DFT results

Q: What does PBEsol on HSE06 geometries give for Sr on Al's site in wurtzite AlN (P63mc) (charge +1, spin 1, about Cs symmetry, nucleus: N with 3 Al at 1.90 to 1.94 Å and 1 Sr at 2.30 Å, with the most spin, mean of 2 alike)?
A: The ¹⁴N isotropic hyperfine coupling constant is 7.78 MHz, the ¹⁴N anisotropic hyperfine constant b (A∥ = a + 2b) is 13.0 MHz, the ¹⁴N quadrupole coupling constant e²qQ/h is 3.23 MHz and the spin density integrated over the atom's Voronoi cell is 0.563 electrons.

Task: estimate the DD-PBE0 on HSE06 geometries result for interstitial hydrogen next to carbon on the boron site in c-BN (charge +1, spin 1/2, about C3v symmetry, nucleus: N with 4 B at 1.53 to 1.57 Å, 3.69 Å from the atom with the most spin, mean of 3 alike).
Answer: ¹⁴N isotropic hyperfine coupling constant 3.32 MHz, ¹⁴N anisotropic hyperfine constant b (A∥ = a + 2b) 0.48 MHz, ¹⁴N quadrupole coupling constant e²qQ/h 0.14 MHz and spin density integrated over the atom's Voronoi cell 0.007 electrons

Q: What does DD-PBE0 on HSE06 geometries give for Ir on Ga's site in wurtzite GaN (P63mc) (charge 0, spin 1, about Cs symmetry, nucleus: N with 3 Ga at 1.91 to 1.96 Å and 1 Ir at 2.04 Å, 2.04 Å from the atom with the most spin, mean of 2 alike)?
A: The ¹⁴N isotropic hyperfine coupling constant is 7.61 MHz, the ¹⁴N anisotropic hyperfine constant b (A∥ = a + 2b) is 2.28 MHz, the ¹⁴N quadrupole coupling constant e²qQ/h is 0.77 MHz and the spin density integrated over the atom's Voronoi cell is 0.152 electrons.